DFT results

Si | LC-ωPBE (remark: doubtful: it includes the strain energy of another functional's geometry) | relative energy vs. the P43212 polymorph -232.1 meV atom⁻¹